## the reaction Al(CH3CH(CH2)CH3)2(acac)* → Al(CH3CH(CH2)CH3)(acac)* + CH3CH(CH2)CH3* on Al-terminated RuAl(100), acac: acetylacetonate
r²SCAN+rVV10//rev-vdW-DF2 results
remark: this method puts whole depositions too far uphill
ΔE$_{rxn}$ (species adsorbed separately): -0.06 eV

## Ru(0001) with 1.0 Cl per nm² on its terrace, etch step *RuO2Cl + *Cl → RuO2Cl2(g) (the Ru is an adatom, and takes Cl from the terrace), 1.01 nm² cell
RPBE//r²SCAN+rVV10 results
remark: not checked against measurements; the initial surface has a lower form
reaction energy to the separated products: 3.95 eV

## reaction Sc(C2H5)Cp2* + H* → ScCp2* + C2H6* on Al/Sc-terminated Al3Sc(111)
RPBE//rev-vdW-DF2 results
remark: this method puts whole depositions too far uphill
ΔE$_{rxn}$ (species adsorbed separately): -0.90 eV

## reaction Cu(CF3C(O)CC(CF3)O)(vtms)* → Cu(vtms)* + CF3C(O)CC(CF3)O* on Al-terminated θ-CuAl2(001), vtms: vinyltrimethylsilane, SiC5H12
RPBE//rev-vdW-DF2 results
remark: this method puts whole depositions too far uphill
ΔE$_{rxn}$ (species adsorbed separately): -0.81 eV

## elementary step MoO$_{2}$Br$_{2}$(ads) + Si(ads) → MoO$_{2}$Br(ads) + SiBr(ads) on the Si-terminated (110) surface of Mo$_{3}$Si
optB88-vdW//rev-vdW-DF2 results
remark: this method puts whole depositions too far uphill
ΔE$_{rxn}$ (species adsorbed separately): 0.26 eV

## fluorinated α-Al2O3(0001), with 15.3 F per nm², ligand transfer F* + BCl3 → Cl* + BFCl2, which hands Cl to a top Al atom (originally bonded to 3 O and 3 F; already with 1 Cl in place of as many F), 1.37 nm² cell
rev-vdW-DF2//r²SCAN+rVV10 results
remark: not checked against measurements; a surface atom is also pulled from its site; the product has a lower form
reaction energy from the separated reactants to the separated products: 1.77 eV
desorption energy of the volatile product: 0.12 eV

## the reaction SiH2Cl* → SiH2* + Cl* on Si-terminated NiSi2(111)
optB88-vdW//rev-vdW-DF2 results
remark: not checked against measurements
ΔE$_{rxn}$ (species adsorbed separately): -0.03 eV

## hydroxylated monoclinic ZrO2(-111), with 4.5 bridging OH per nm², reaction O-H* + Hf(NEtMe)4 → O-Hf(NEtMe)3* + HNEtMe (Hf(NEtMe)4 = tetrakis(ethylmethylamido)hafnium), 1.33 nm² cell
optB88-vdW//r²SCAN+rVV10 results
remark: not checked against measurements
reaction energy from the separated reactants to the adsorbed products: -4.40 eV
reaction energy from the separated reactants to the separated products: -2.94 eV
E$_{des}$ of the gaseous product: 1.45 eV

## CF$_{4}$* dissociation to CF$_{3}$* + F* at the (111) surface of iridium
r²SCAN+rVV10//rev-vdW-DF2 results
remark: not checked against measurements
ΔE$_{rxn}$ (species adsorbed separately): -0.26 eV

## TiCl$_{4}$* + AlH$_{3}$* -> AlH$_{3}$Cl* + TiCl$_{3}$* on γ-TiAl(110) with Al termination
rev-vdW-DF2 results
remark: this method puts whole depositions too far uphill; a bond is so stretched that an adsorbate may be little more than its pieces
ΔE$_{rxn}$ (species adsorbed separately): -0.12 eV

## amorphous TiO2 with 4.1 OH per nm², reaction O-H* + Ru(EtCp)(dmpd) → O-Ru(EtCp)* + Hdmpd (Ru(EtCp)(dmpd) = (2,4-dimethylpentadienyl)(ethylcyclopentadienyl)ruthenium), 1.46 nm² cell
rev-vdW-DF2//r²SCAN+rVV10 results
remark: not checked against measurements; one patch of a glass that a learned potential made
reaction energy from the separated reactants to the adsorbed products: -1.16 eV
reaction energy from the separated reactants to the separated products: 0.62 eV
E$_{des}$ of the gaseous product: 1.78 eV

## a-SiO$_{2}$ slab with 4.1 surface OH per nm², reaction [C2H2N3]* + Hf(NMe2)4 → NMe2* + [C2H2N3]Hf(NMe2)3 (Hf(NMe2)4 = tetrakis(dimethylamido)hafnium) at a full inhibitor layer of 1,2,4-triazole (bound by triazole + OH* → C2H2N3* + H2O; 3.4 per nm²), 1.45 nm² cell
rev-vdW-DF2//r²SCAN+rVV10 results
remark: not checked against measurements; one patch of a glass that a learned potential made; the slab has a lower form
reaction energy from the separated reactants to the adsorbed products: -1.57 eV
reaction energy from the separated reactants to the separated products: -0.75 eV

## the reaction CH3N(C)CH2CNCH3* → CH3N(C)CH2CNCH2* + H* on Ni(111)
r²SCAN+rVV10//rev-vdW-DF2 results
remark: not checked against measurements
ΔE$_{rxn}$ (species adsorbed separately): 0.52 eV

## Mo(110) (clean surface), reaction C4H7O* → C3H7* + CO* at a full inhibitor layer of butanoic acid (bound by nPrCOOH → C4H7O* + O* + ½ H2; 3.9 per nm²), 1.54 nm² cell
RPBE//r²SCAN+rVV10 results
remark: r2SCAN+rVV10 missed its lab check on layers' densities and losses; the products may lie far above their lowest places
ΔE$_{rxn}$ to the adsorbed products: 1.54 eV

## CH$_{3}$NHCH$_{2}$* ⟶ CH$_{3}$NHCH* + H* at the Si-terminated (011) facet of RhSi (MnP structure type, lattice constants b < a < c)
optB88-vdW//rev-vdW-DF2 results
remark: not checked against measurements
ΔE$_{rxn}$ (species adsorbed separately): 0.29 eV

## Si(111) whose top-layer Si atoms each carry one H, etch step H(g) → H (on its neighbour Si), with none of the surface's bonds parted (the first reaction of H• near the Si-Si back bond of (*Si)3SiH), 1.15 nm² cell
r²SCAN+rVV10 results
remark: not checked against measurements
product energy with respect to the separated reactants: -0.49 eV

## a-HfO$_{2}$ slab with 6.7 surface OH per nm², reaction O-H* + Ru(C6H6)(chd) → O-Ru(C6H6)(chd·H)* (Ru(C6H6)(chd) = (benzene)(1,3-cyclohexadiene)ruthenium), 1.19 nm² cell
HSE06-D3(BJ)//r²SCAN+rVV10 results
remark: not checked against measurements; one patch of a glass that a learned potential made
reaction energy from the separated reactants to the adsorbed products: -0.70 eV

## a-Si$_{3}$N$_{4}$ surface bearing 4.3 NH$_{2}$ groups and 4.3 NH groups per nm², reaction N-H* + HfCpCl3 → N-HfCl3* + CpH (HfCpCl3 = trichloro(cyclopentadienyl)hafnium), 1.16 nm² cell
rev-vdW-DF2//r²SCAN+rVV10 results
remark: not checked against measurements; its edge-sharing tetrahedra may be unusually reactive; one patch of a glass that a learned potential made; the slab has a lower form
reaction energy from the separated reactants to the adsorbed products: -0.60 eV
reaction energy from the separated reactants to the separated products: -0.20 eV
E$_{des}$ of the gaseous product: 0.40 eV

## Cu(111) (clean surface), reaction Ru(tmm)(CO)3 → Ru(CO)3* + tmm* (Ru(tmm)(CO)3 = tricarbonyl(trimethylenemethane)ruthenium) at a full inhibitor layer of aniline (bound by aniline → C6H6N* + ½ H2; 5.4 per nm²), less one molecule per cell,, 1.48 nm² cell
optB88-vdW//r²SCAN+rVV10 results
remark: not checked against measurements
reaction energy from the separated reactants to the adsorbed products: 1.54 eV

## the reaction SiF2I* → SiFI* + F* on Ni/Si-terminated NiSi(010) (axes b < a < c)
optB88-vdW//rev-vdW-DF2 results
remark: not checked against measurements
ΔE$_{rxn}$ (species adsorbed separately): -0.57 eV

## dissociation of SiH$_{2}$Cl$_{2}$* into SiHCl$_{2}$* and H* on the Si-terminated HfSi(210) surface (lattice parameters b < c < a)
rev-vdW-DF2 results
remark: not checked against measurements
ΔE$_{rxn}$ (species adsorbed separately): -0.18 eV

## amorphous SiOCN with 11 at.% H (Si$_{40}$O$_{40}$N$_{18}$C$_{10}$H$_{14}$ model), reaction Si-N + H2O → Si-OH + H-N of one molecule with one Si-N bond, mean over 3 typical bonds
r²SCAN on r²SCAN+rVV10 geometries results
remark: the same calculation in r2SCAN+rVV10 missed its lab check on reaction energies; the glass is a bond-switching model; at some sites the attacked bond doesn't fully break; at some sites it includes a lasting rearrangement of the glass
energy of the product minus that of the free molecule plus the empty glass: 0.93 eV

## POF$_{3}$* dissociation to PF$_{3}$* + O* at the (111) surface of rhodium
optB88-vdW//rev-vdW-DF2 results
remark: not checked against measurements
ΔE$_{rxn}$ (species adsorbed separately): -0.76 eV

## HF* → F* + H* on the Si-terminated PtSi(011) surface (b < a < c setting)
rev-vdW-DF2 results
remark: not checked against measurements
ΔE$_{rxn}$ (species adsorbed separately): -2.21 eV

## elementary step CHCHC* + * → CHCC* + H* on Al$_{3}$Ti(110) with Al termination
optB88-vdW//rev-vdW-DF2 results
remark: not checked against measurements
ΔE$_{rxn}$ (species adsorbed separately): 0.28 eV

## W(110) (clean surface), reaction Mo(cht)(CO)3 → Mo(cht)(CO)3* (between the inhibitors; Mo(cht)(CO)3 = tricarbonyl(cycloheptatriene)molybdenum) at a full inhibitor layer of bis(dimethylamino)dimethylsilane (bound by SiMe2(NMe2)2 → SiC4H12N* + C2H6N*; 1.3 per nm²), 1.48 nm² cell
rev-vdW-DF2//r²SCAN+rVV10 results
remark: not checked against measurements; the inhibitors move aside, over an unknown barrier
reaction energy from the separated reactants to the adsorbed products: -2.31 eV

## the reaction C2H2* → 2 CH* on Si-terminated Mo5Si3(110)
r²SCAN+rVV10//rev-vdW-DF2 results
remark: not checked against measurements
ΔE$_{rxn}$ (species adsorbed separately): 0.10 eV

## the reaction H2O* + I* → HI* + OH* on Ru/Si-terminated CsCl-type RuSi(110)
r²SCAN+rVV10//rev-vdW-DF2 results
remark: not checked against measurements
ΔE$_{rxn}$ (species adsorbed separately): 1.19 eV

## BO* + * → B* + O* on Si-terminated tetragonal MoSi$_{2}$(112), with * a surface site
rev-vdW-DF2 results
remark: not checked against measurements; the surface itself rearranges; an adsorbed atom has sunk below the surface
ΔE$_{rxn}$ (species adsorbed separately): 0.17 eV

## reaction cyclo[CH2CHCHCHCHCH]* → C6H6* + H* on Si-terminated C49-TiSi2(021) (axes a < c < b)
r²SCAN+rVV10//rev-vdW-DF2 results
remark: not checked against measurements; the surface itself rearranges
ΔE$_{rxn}$ (species adsorbed separately): 0.00 eV

## H-covered Ge(110) surface, apart from the reacting sites, reaction Si2H5* → SiH* + SiH4(g) (elimination from an adsorbed fragment; the group's SiH3 leaves with one of its own H atoms) at two bonded surface atoms (Ge-Si2H5 and Ge-H), 1.36 nm² cell
ωB97M-V//r²SCAN+rVV10 with a CCSD(T) cluster correction results
remark: not checked against measurements
reaction energy to the separated products: 2.23 eV
energy of reaction to the adsorbed products (desorption not included): 1.97 eV
desorption energy of the gas-phase product: 0.26 eV

## surface reaction SiI$_{3}$CH$_{3}$_ads → CH$_{3}$_ads + SiI$_{3}$_ads on tetragonal WSi$_{2}$(112), Si termination
optB88-vdW//rev-vdW-DF2 results
remark: not checked against measurements
ΔE$_{rxn}$ (species adsorbed separately): -1.32 eV